First-principles data

At the DFT (LDA) level, monoclinic Lu2Si2S7 (space group C2/m) (remark: doubtful: it includes the strain energy of another functional's geometry) shows an E_f of -1.22 eV/atom.